Formula, System, Method, C–Si bond length in the adsorbate [angstrom], Si–H bond length in the adsorbate [angstrom]
SiH(CH3)3 adsorbed on Mo(110) precovered with 8.0 Cl per nm², 1.12 nm² cell, rev-vdW-DF2, 1.88, 1.50